According to DFT-HSE06, the Ti–Mg complex (TiSi–MgSi) in 4H-SiC (4H polytype, charge -1, spin 1/2, on the quasi-cubic site of Si and the quasi-cubic site of Si, about C1 symmetry, nucleus: C with 4 Si at 1.88 to 1.90 Å, 2.86 Å from the atom with the most spin) has a smallest-magnitude principal value of the ¹³C hyperfine tensor of 8.36 MHz, a principal ¹³C hyperfine coupling constant of intermediate magnitude of 8.49 MHz, an A(¹³C) principal value (largest in magnitude) of 29.9 MHz and a core-polarization correction to the ¹³C Fermi-contact hyperfine coupling of -7.73 MHz.